Calculated properties

According to LDA, GaAlBAs₃ (Pm, No. 6) has a computed widest DOS gap near the Fermi level EF of 0.564 eV and a computed E_LUMO − E_HOMO of 0.564 eV. According to r2SCAN, the Ti-Tc-Pt-Al compound TiTcPtAl (F4̄3m, No. 216) has an E_form of -0.95 eV per atom. At the r2SCAN level, a Sn-for-Zr substitution (Sn_Zr) (6-fold site) in Zr₃AlC₂ MAX phase (1-in-18 replacement) shows a lattice parameter a of 3.338 angstrom, a unit-cell edge length c of 19.90 angstrom, a mean dopant-site bond length (CN = 6) of 2.411 angstrom and an atomic volume change ΔΩ/Ω0 of -0.029 %. At the PBEsol level, the (100) surface of CoPTe (Pmn21) (3.6 Å film) shows an E_vac − EF of 4.58 eV. At the LDA level, a Ti-for-Nb substitution (Ti_Nb) in Nb-V-Mo compound NbVMo₆ (P4/mmm, No. 123) (1-in-4 replacement) shows a N(E) within ~0.4 eV of EF of 0.584 states/eV per atom. According to SevenNet-0 (machine-learned potential), a (100) slab of zirconium tungsten cobalt silicide ZrWCoSi₂ (I4̄m2, No. 119) (7.5 Å thin film) has a surface energy of 2.08 J/m². At the TASK level, a 2D sheet of rhenium telluride ReTe₂ shows a conduction band minimum below the vacuum level of 3.35 eV. At the r2SCAN level, Cu₄ZnCdGe₂Se₈ (Amm2, No. 38) shows an excess enthalpy over a mechanical mixture of Fmm2 Cu₂ZnGeSe₄ and Fmm2 Cu₂CdGeSe₄ of 4.043 meV atom⁻¹. At the PBEsol+DMFT level, the calcium manganese iodide Ca₂MnI₆ (P3̄1m, No. 162) shows a max. long-lived d moment (PM state) of 4.875 μ_B and a largest instantaneous d-shell magnetic moment of 4.888 μ_B. According to r2SCAN, a (110) slab of strontium palladium nickel arsenide Sr₂PdNiAs₄ (Amm2, No. 38) (7.8 Å thin film) has a N(E) within ~0.2 eV of EF of 0.472 states/eV per atom. At the N12 level, a (112̄0) slab of Ru-Co compound Ru₇Co (P6̄m2, No. 187) (6.7 Å thin film) shows a N(E) within ~0.2 eV of EF of 1.489 states/eV per atom, a spin polarization ratio near the Fermi energy of -6.25 % and a largest single-site spin moment (m_max) of 1.416 μ_B. At the PBEsol level, the neutral Cr vacancy (V_Cr) in Cr-Ir-Zn compound CrIr₂Zn (P4/mmm, No. 123) (32-site supercell, all Δμ = 0 relative to the elemental phases) shows an E_form of 3.20 eV.